Computed values

r2SCAN meta-GGA gives Sb on Ti's site in rutile TiO2 in P42/mnm a shortest Sb–O bond length, q = +1 of 1.97 Å, an off-center displacement of Sb (charge state +1) of 0.00 Å, a shortest Sb–O bond length, q = 0 of 1.96 Å and an off-center displacement of Sb (charge state 0) of 0.00 Å.
rev-vdW-DF2 gives the band of the Si-C stretch of CH3 bonded to Si (mixed with the wag of SiH2 bonded to C and Ge; one mode per cell) at the reacting site after the step SiH3CH3(g) → SiH2CH3* + H* (at neighbouring atoms of two dimers in one row (bare Si and bare Ge)) on clean Si(001)-(2×1) surface (supercell cross-section 2.4 nm²) (remark: the product may have lower forms) an average length of the stretching bonds of 1.883 Å.
r²SCAN+SOC + Boltzmann transport gives TaB in Cmcm (remark: the same calculation in r2SCAN missed its lab check) a phonon-limited electrical resistivity along a at 373 K of 19.4 μΩ cm, a b-axis phonon-limited resistivity at 373 K of 13.2 μΩ cm, an electron-phonon resistivity at 373 K along [001] of 13.2 μΩ cm and a direction-averaged phonon-limited resistivity at 373 K of 14.8 μΩ cm.
LAK on r²SCAN geometries gives an In atom (bonded to 5 O; 2.73 Å from the defect) at interstitial H (charge +1; as a hydroxyl; nearest metals Zn at 2.5 Å, Zn at 2.6 Å, Ga at 2.7 Å, In at 2.7 Å and In at 2.9 Å) in amorphous phase of In-Ga-Zn-O with 2:2:1 cation stoichiometry (remark: such values missed their lab check, which had only other elements; a learned potential made the glass) a ¹¹⁵In quadrupole coupling C_Q (eQV_zz/h) of 216 MHz.